Sr2Ni3CuSi2 (P3m1) / r²SCAN / ε2 at 0.5 eV excluding the intraband (Drude) term: 34 / ε2 at 0.75 eV excluding the intraband (Drude) term: 12 / ε2 at 1 eV excluding the intraband (Drude) term: 8.3 / ε2 at 1.25 eV excluding the intraband (Drude) term: 9.0 / ε2 at 1.5 eV excluding the intraband (Drude) term: 13 / ε2 at 2 eV excluding the intraband (Drude) term: 9.4